First-principles data

[PET-OMat-S (machine-learned potential)] Ba2CuAgSb2 (space group P-6m2, no. 187), 1/1 superlattice: formation energy = -0.71 eV/atom
[PET-MAD-S 1.6 (machine-learned potential)] BaPtInGe2 (space group I4mm, no. 107): formation energy = -0.66 eV/atom